Formula  Case  Theory  Remark  Result
a-InGaZnO$_4$ (low density, 5.24 g/cc)  O atom (bonded to 2 In and 2 Zn; 3.84 Å from the defect) at interstitial H (charge +1; as a hydroxyl; nearest metals In at 2.6 Å, In at 2.6 Å, In at 2.9 Å, Ga at 3.1 Å and In at 3.1 Å)  HSE06 on r2SCAN geometries  such values missed their lab check; a learned potential made the glass; the sign means little, as η is near 1  ¹⁷O quadrupole coupling constant (C_Q) 1.85 MHz
amorphous In-Ga-Zn-O (In:Ga:Zn = 2:1:1)  O atom (bonded to 4 In; 3.63 Å from the defect) at an O vacancy holding one H (charge +1; as H on metal; the missing O was bonded to 1 In and 2 Ga; nearest metals Ga at 1.8 Å, In at 2.0 Å, Ga at 2.7 Å, Zn at 3.2 Å and In at 3.3 Å)  r2SCAN  such values missed their lab check; a learned potential made the glass  ¹⁷O quadrupole coupling constant (C_Q) -2.55 MHz; electric-field-gradient (EFG) asymmetry η 0.34
amorphous In-Ga-Zn-O (In:Ga:Zn = 3:1:2)  O atom (bonded to 3 In and 1 Zn; 3.72 Å from the defect) at interstitial H (charge +1; as a hydroxyl; nearest metals Zn at 2.4 Å, In at 2.5 Å, In at 2.7 Å, Ga at 3.0 Å and In at 3.0 Å)  HSE06 on r2SCAN geometries  such values missed their lab check; a learned potential made the glass; the sign means little, as η is near 1  ¹⁷O quadrupole coupling constant (C_Q) 2.68 MHz
amorphous In-Ga-Zn-O (In:Ga:Zn = 1:2:1)  O atom (bonded to 1 In and 2 Ga; 3.91 Å from the defect) at interstitial H (charge +1; as a hydroxyl; nearest metals Zn at 2.4 Å, In at 2.6 Å, In at 2.6 Å, Ga at 2.9 Å and Ga at 3.0 Å)  LAK on r2SCAN geometries  such values missed their lab check; a learned potential made the glass  ¹⁷O quadrupole coupling constant (C_Q) 4.77 MHz
amorphous In-Ga-Zn-O (In:Ga:Zn = 1:3:2)  O atom (bonded to 2 Ga and 2 Zn; 3.83 Å from the defect) at an O vacancy (charge +2; the missing O was bonded to 2 In, 1 Ga and 1 Zn; nearest metals In at 2.1 Å, Ga at 2.2 Å, Zn at 2.5 Å, Zn at 3.6 Å and In at 3.6 Å)  HSE06 on r2SCAN geometries  such values missed their lab check; a learned potential made the glass  ¹⁷O quadrupole coupling constant (C_Q) -3.29 MHz
amorphous InZnO_x (In/Zn = 1/2)  O atom (bonded to 1 In and 3 Zn; 3.21 Å from the defect) at an O vacancy holding one H (charge -1; as H on metal; the missing O was bonded to 1 In and 2 Zn; nearest metals Zn at 1.8 Å, Zn at 2.0 Å, In at 2.2 Å, In at 3.2 Å and Zn at 3.3 Å)  HSE06 on r2SCAN geometries  such values missed their lab check; a learned potential made the glass; it may ionize in a larger cell; metals trap two of the electrons, and in HSE06 such forms are almost never as stable as charge +1  ¹⁷O quadrupole coupling constant (C_Q) -2.52 MHz
Ga$_2$O$_3$ in the amorphous state  O atom (bonded to 3 Ga at 1.88 to 1.99 Å), quenched sample no. 3, free of defects  HSE06 on r2SCAN geometries  such values missed their lab check; a learned potential made the glass  ¹⁷O quadrupole coupling constant (C_Q) 6.56 MHz
amorphous In-Ga-Zn-O (In:Ga:Zn = 5:1:6)  O atom (bonded to 1 In, 1 Ga and 2 Zn; 3.50 Å from the defect) at an O vacancy (charge +2; the missing O was bonded to 1 In and 3 Zn; nearest metals Zn at 2.0 Å, In at 2.3 Å, Zn at 2.4 Å, Zn at 2.5 Å and In at 3.6 Å)  LAK on r2SCAN geometries  such values missed their lab check; a learned potential made the glass  ¹⁷O quadrupole coupling constant (C_Q) -3.31 MHz
amorphous In-Ga oxide (In:Ga = 1:1)  O atom (bonded to 1 In and 2 Ga at 1.83 to 2.12 Å), defect-free, quenched sample 4  r2SCAN with semicore states  such values missed their lab check; a learned potential made the glass  ¹⁷O quadrupole coupling constant (C_Q) 6.10 MHz
amorphous GaZnO_x (Ga/Zn = 1/1)  O atom (bonded to 2 Ga and 1 Zn; 2.89 Å from the defect) at an O vacancy (charge 0; the missing O was bonded to 2 Ga and 1 Zn; nearest metals Zn at 1.6 Å, Ga at 1.6 Å, Ga at 2.7 Å, Zn at 3.7 Å and Ga at 3.7 Å)  LAK on r2SCAN geometries  such values missed their lab check; a learned potential made the glass  ¹⁷O quadrupole coupling constant (C_Q) 5.32 MHz
amorphous In-Ga-Zn-O (In:Ga:Zn = 4:2:3)  O atom (bonded to 2 In and 2 Zn at 1.94 to 2.21 Å), quenched sample no. 5, free of defects  HSE06 on r2SCAN geometries  such values missed their lab check; a learned potential made the glass  ¹⁷O quadrupole coupling constant (C_Q) -2.64 MHz
amorphous In-Ga-Zn oxide (In:Ga:Zn = 5:1:3)  O atom (bonded to 4 In; 2.93 Å from the defect) at an O vacancy holding two H (charge 0; as two H on metals; the missing O was bonded to 3 In and 1 Zn; nearest metals In at 1.9 Å, In at 2.5 Å, In at 2.5 Å, Zn at 2.6 Å and In at 3.6 Å)  LAK on r2SCAN geometries  such values missed their lab check; a learned potential made the glass  ¹⁷O quadrupole coupling constant (C_Q) -1.69 MHz
amorphous InZnO_x (In/Zn = 1/3)  O atom (bonded to 4 Zn; 3.77 Å from the defect) at interstitial H (charge -1; as H on metal; nearest metals Zn at 1.7 Å, Zn at 1.8 Å, In at 2.7 Å, Zn at 2.7 Å and Zn at 2.9 Å)  HSE06 on r2SCAN geometries  such values missed their lab check; a learned potential made the glass; usually not the lowest form at this charge  ¹⁷O quadrupole coupling constant (C_Q) 2.26 MHz
amorphous In-Ga-Zn oxide (In:Ga:Zn = 2:1:3)  O atom (bonded to 2 In, 1 Ga and 1 Zn at 1.89 to 2.36 Å), defect-free, quenched sample 2  HSE06 on r2SCAN geometries  such values missed their lab check; a learned potential made the glass  ¹⁷O quadrupole coupling constant (C_Q) 2.86 MHz
amorphous InZnO_x (In/Zn = 2/1)  O atom (bonded to 3 In and 2 Zn at 2.11 to 2.32 Å), quenched sample no. 1, free of defects  r2SCAN  such values missed their lab check; a learned potential made the glass; the sign means little, as η is near 1  ¹⁷O quadrupole coupling constant (C_Q) 1.96 MHz; electric-field-gradient (EFG) asymmetry η 0.90
amorphous In-Zn oxide (In:Zn = 1:1)  O atom (bonded to 4 In; 3.55 Å from the defect) at interstitial H (charge +1; as a hydroxyl; nearest metals In at 2.5 Å, In at 2.6 Å, In at 2.9 Å, In at 3.2 Å and Zn at 3.2 Å)  HSE06 on r2SCAN geometries  such values missed their lab check; a learned potential made the glass; includes a lasting rearrangement of the glass; the sign means little, as η is near 1  ¹⁷O quadrupole coupling constant (C_Q) 2.76 MHz
amorphous InZnO_x (In/Zn = 1/5)  O atom (bonded to 5 Zn; 3.61 Å from the defect) at interstitial H (charge -1; as a hydroxyl; nearest metals In at 2.3 Å, Zn at 2.4 Å, Zn at 2.5 Å, Zn at 2.5 Å and Zn at 2.6 Å)  LAK on r2SCAN geometries  such values missed their lab check; a learned potential made the glass; metals trap two of the electrons, and in HSE06 such forms are almost never as stable as charge +1; the sign means little, as η is near 1  ¹⁷O quadrupole coupling constant (C_Q) -0.97 MHz
amorphous In-Ga-Zn-O (In:Ga:Zn = 2:3:1)  O atom (bonded to 1 In, 1 Ga and 1 Zn; 3.52 Å from the defect) at an O vacancy holding one H (charge +1; as H on metal; the missing O was bonded to 2 In and 1 Ga; nearest metals Ga at 1.7 Å, In at 2.1 Å, In at 3.3 Å, In at 3.5 Å and Ga at 3.6 Å)  HSE06 on r2SCAN geometries  such values missed their lab check; a learned potential made the glass  ¹⁷O quadrupole coupling constant (C_Q) 5.27 MHz
amorphous In-Ga oxide (In:Ga = 3:1)  O atom (bonded to 4 In at 2.11 to 2.28 Å), defect-free, quenched sample 4  LAK on r2SCAN geometries  such values missed their lab check; a learned potential made the glass  ¹⁷O quadrupole coupling constant (C_Q) -1.79 MHz
amorphous In-Ga-Zn oxide (In:Ga:Zn = 3:1:1)  O atom (of a hydroxyl; neighbours Ga at 2.03 Å (which has 6 O), In at 2.18 Å (4 O), In at 2.22 Å (6 O); H at 0.971 Å; 0.97 Å from the defect) at interstitial H (charge -1; as a hydroxyl; nearest metals Ga at 2.3 Å, In at 2.5 Å, In at 2.5 Å, In at 2.8 Å and Ga at 2.9 Å)  r2SCAN  such values missed their lab check; a learned potential made the glass; it may ionize in a larger cell; metals trap two of the electrons, and in HSE06 such forms are almost never as stable as charge +1; includes a lasting rearrangement of the glass  ¹⁷O quadrupole coupling constant (C_Q) -5.75 MHz; electric-field-gradient (EFG) asymmetry η 0.33
amorphous In-Ga-Zn-O (In:Ga:Zn = 4:1:1)  O atom (bonded to 2 In, 1 Ga and 1 Zn at 2.05 to 2.23 Å), quenched sample no. 4, free of defects  r2SCAN  such values missed their lab check; a learned potential made the glass  ¹⁷O quadrupole coupling constant (C_Q) 1.67 MHz; electric-field-gradient (EFG) asymmetry η 0.45
amorphous In-Ga-Zn-O (In:Ga:Zn = 2:2:1)  O atom (bonded to 1 In and 2 Ga; to 2 In and 1 Ga without the defect; 3.07 Å from the defect) at interstitial H (charge -1; as a hydroxyl; nearest metals Ga at 2.5 Å, In at 2.7 Å, Ga at 3.2 Å, In at 3.2 Å and Ga at 3.5 Å)  LAK on r2SCAN geometries  such values missed their lab check; a learned potential made the glass; it may ionize in a larger cell; metals trap two of the electrons, and in HSE06 such forms are almost never as stable as charge +1; includes a lasting rearrangement of the glass  ¹⁷O quadrupole coupling constant (C_Q) 3.96 MHz
amorphous InGaO_x (In/Ga = 2/1)  O atom (bonded to 3 In and 1 Ga at 1.94 to 2.34 Å), quenched sample no. 1, free of defects  r2SCAN  such values missed their lab check; a learned potential made the glass  ¹⁷O quadrupole coupling constant (C_Q) 2.55 MHz; electric-field-gradient (EFG) asymmetry η 0.31
amorphous In-Ga-Zn-O (In:Ga:Zn = 2:1:2)  O atom (bonded to 2 In, 1 Ga and 1 Zn; 2.85 Å from the defect) at an O vacancy holding one H (charge +1; as H on metal; the missing O was bonded to 2 Ga and 1 Zn; nearest metals Ga at 1.8 Å, Zn at 2.1 Å, Ga at 2.3 Å, Zn at 2.9 Å and In at 3.2 Å)  r2SCAN  such values missed their lab check; a learned potential made the glass  ¹⁷O quadrupole coupling constant (C_Q) 3.44 MHz; electric-field-gradient (EFG) asymmetry η 0.78
amorphous GaZnO_x (Ga/Zn = 1/2)  O atom (bonded to 1 Ga and 2 Zn at 1.92 to 1.94 Å), quenched sample no. 2, free of defects  LAK on r2SCAN geometries  such values missed their lab check; a learned potential made the glass  ¹⁷O quadrupole coupling constant (C_Q) 4.75 MHz
amorphous GaZnO_x (Ga/Zn = 5/1)  O atom (bonded to 2 Ga and 1 Zn; 2.14 Å from the defect) at interstitial H (charge -1; as a hydroxyl; nearest metals Ga at 2.5 Å, Ga at 2.6 Å, Ga at 2.6 Å, Ga at 2.7 Å and Ga at 2.8 Å)  LAK on r2SCAN geometries  such values missed their lab check; a learned potential made the glass; metals trap two of the electrons, and in HSE06 such forms are almost never as stable as charge +1  ¹⁷O quadrupole coupling constant (C_Q) 3.62 MHz
amorphous In-Ga-Zn-O (In:Ga:Zn = 1:1:4)  O atom (bonded to 4 Zn; 3.16 Å from the defect) at an O vacancy holding one H (charge +1; as H on metal; the missing O was bonded to 1 Ga and 2 Zn; nearest metals Ga at 1.7 Å, Zn at 1.9 Å, Zn at 2.9 Å, Ga at 3.4 Å and Zn at 3.4 Å)  LAK on r2SCAN geometries  such values missed their lab check; a learned potential made the glass  ¹⁷O quadrupole coupling constant (C_Q) 1.48 MHz
amorphous In-Ga-Zn oxide (In:Ga:Zn = 1:1:2)  O atom (bonded to 2 In and 1 Zn; 3.76 Å from the defect) at interstitial H (charge +1; as a hydroxyl; nearest metals Ga at 2.3 Å, Zn at 2.4 Å, Ga at 2.7 Å, Zn at 2.9 Å and Ga at 3.6 Å)  HSE06 on r2SCAN geometries  such values missed their lab check; a learned potential made the glass  ¹⁷O quadrupole coupling constant (C_Q) 4.04 MHz